Computed values

Q: What does DFT-PBE give for tetragonal VLi5P2O9 (space group I4/mcm) (+1% equibiaxial strain in (100))?
A: The cell parameter along the c axis is 7.962 Å, the ρ is 2.801 g cm⁻³, the average nearest-neighbour interatomic distance is 1.724 Å, the shortest center-to-vertex distance in the P coordination polyhedron is 1.548 Å, the maximum first-shell P–neighbour separation r_max is 1.568 Å and the εzz (z normal to the (100) plane) is -0.608 %.

Q: What does DFT-PBEsol give for wurtzite gallium antimonide (space group P63mc) (-2% equibiaxial strain in (10-10))?
A: The cell parameter along the c axis is 6.955 Å, the ρ is 5.730 g cm⁻³, the average nearest-neighbour interatomic distance is 2.618 Å, the shortest center-to-vertex distance in the Sb coordination polyhedron is 2.618 Å, the maximum first-shell Sb–neighbour separation r_max is 2.635 Å and the εzz (z normal to the (10-10) plane) is 1.322 %.
Experimentally, unstrained GaSb (F-43m) has a density of 5.6137 g/cm³ (single crystal, 298 K).

Q: What does DFT-PBEsol give for Sn2GeSe3 (space group P-3m1) (-1.5% biaxial strain in the (10-10) plane)?
A: The cell parameter along the c axis is 9.960 Å, the ρ is 6.244 g cm⁻³, the average nearest-neighbour interatomic distance is 2.867 Å, the shortest center-to-vertex distance in the Ge coordination polyhedron is 2.799 Å, the maximum first-shell Ge–neighbour separation r_max is 2.822 Å and the εzz (z normal to the (10-10) plane) is 1.325 %.

Task: estimate the DFT-PBEsol result for GaVC2 (space group P3m1) (remark: doubtful).
Answer: cell parameter along the c axis 9.457 Å and shortest center-to-vertex distance in the Ga coordination polyhedron 1.994 Å

Q: What does DFT-r2SCAN give for Mg2Zn5O7 (space group R3m) (+1% biaxial strain in the (10-10) plane)?
A: The cell parameter along the c axis is 55.79 Å, the ρ is 4.834 g cm⁻³, the average nearest-neighbour interatomic distance is 1.978 Å, the shortest center-to-vertex distance in the Mg coordination polyhedron is 1.966 Å, the maximum first-shell Mg–neighbour separation r_max is 1.984 Å and the εzz (z normal to the (10-10) plane) is -1.072 %.

Task: estimate the DFT-PBEsol result for TiPdZn2 (space group P4/mmm) (+1.6% biaxial strain in the (100) plane).
Answer: cell parameter along the c axis 6.521 Å, ρ 8.171 g cm⁻³, average nearest-neighbour interatomic distance 2.633 Å, shortest center-to-vertex distance in the Pd coordination polyhedron 2.600 Å, maximum first-shell Pd–neighbour separation r_max 2.600 Å and εzz (z normal to the (100) plane) -2.520 %

Q: What does DFT-PBE give for tetragonal scandium oxychloride (space group P4/nmm) (remark: doubtful)?
A: The cell parameter along the c axis is 8.541 Å.

Q: What does DFT-PBEsol give for MgCdS2 (space group R3m) (-3% biaxial strain in the (10-10) plane)?
A: The cell parameter along the c axis is 19.23 Å, the ρ is 3.629 g cm⁻³, the average nearest-neighbour interatomic distance is 2.440 Å, the shortest center-to-vertex distance in the Cd coordination polyhedron is 2.496 Å, the maximum first-shell Cd–neighbour separation r_max is 2.503 Å and the εzz (z normal to the (10-10) plane) is 3.337 %.